{"formula": "KNa2Hg4", "sg": "I4/mmm", "xc": "r2SCAN", "VLT (10 nm film) [%]": 74, "spectral width of the hyperbolic regime [eV]": 0.00, "⟨ε2^inter⟩ (800–2500 nm)": 13}
{"formula": "Ca2Ag3Al", "sg": "Fmmm", "xc": "r2SCAN", "VLT (10 nm film) [%]": 37, "spectral width of the hyperbolic regime [eV]": 0.00, "⟨ε2^inter⟩ (800–2500 nm)": 32}
{"formula": "La2CuAu", "sg": "Pmn2_1", "xc": "r2SCAN", "VLT (10 nm film) [%]": 37, "spectral width of the hyperbolic regime [eV]": 0.00, "⟨ε2^inter⟩ (800–2500 nm)": 48}
{"formula": "Y4PTeS2", "sg": "P2/m", "xc": "r2SCAN", "VLT (10 nm film) [%]": 64, "spectral width of the hyperbolic regime [eV]": 0.35, "⟨ε2^inter⟩ (800–2500 nm)": 15}